First-principles data

We ran ωB97M-V//ωB97X-D3(BJ) on gaseous CoCl2(NCMe) (name: (acetonitrile)dichlorocobalt) and found that its cobalt 3d content of the orbital containing the added electron in the fragmented negative ion is 68 %, its cobalt 4s content of the orbital containing the added electron in the fragmented negative ion is 29 % and its r_rms of the excess-electron orbital (fragmented anion) is 1.2 Å.